crystal & symmetry & system & functional & remark & binding energy (positive if they attract) [eV] \\
\hline
hexagonal elemental ruthenium (Ru) & P6$_3$/mmc, no. 194 & substitutional-interstitial Ta-N pair (Ta on the Ru site), 4.29 Å pair in a 96-site cell, 1 host atom common to both first shells, N–Ru coordination number 6 & PBEsol on rescaled r2SCAN geometries & not checked against measurements; may not be converged with the k-mesh & -0.017 \\